Relaxed structures from a DFT study of these cases:
- rutile TiO2 with 1 Pb for Ti and 2 interstitial H in 8 formula units; lowest arrangement found, stress-free
- anatase TiO2 with 1 Pb for Ti and 2 interstitial H in 8 formula units; lowest arrangement found, stress-free

They can include metastable forms, forms that only their symmetry keeps from distorting, and reference structures, such as a clean host or a free molecule. Many lattices were held, and may come from another functional. Learned potentials proposed many of the starting structures, and made any amorphous part.

A crystal, started in the rutile structure (PbTi7H2O16), relaxed in LDA with the lattice free:
{"group": "Cm", "cell": {"a": 9.195, "b": 12.032, "c": 6.41, "beta": 130.02}, "sites": [["H", "4b", 0.1128, 0.2597, 0.0518], ["O", "2a", 0.0297, 0.5, 0.132], ["O", "2a", 0.0635, 0, 0.1792], ["O", "2a", 0.1887, 0, 0.8415], ["O", "2a", 0.2164, 0.5, 0.8627], ["O", "4b", 0.073, 0.2581, 0.1645], ["O", "4b", 0.1796, 0.2521, 0.8391], ["O", "4b", 0.356, 0.1173, 0.6789], ["O", "4b", 0.3672, 0.3435, 0.708], ["O", "4b", 0.3857, 0.1168, 0.3175], ["O", "4b", 0.4079, 0.3391, 0.3164], ["Pb", "2a", 0.3525, 0.5, 0.4737], ["Ti", "2a", 0.3193, 0, 0.4488], ["Ti", "4b", 0.3615, 0.1162, 0.9923], ["Ti", "4b", 0.3707, 0.3739, 0.9971], ["Ti", "4b", 0.4188, 0.2408, 0.5457]]}
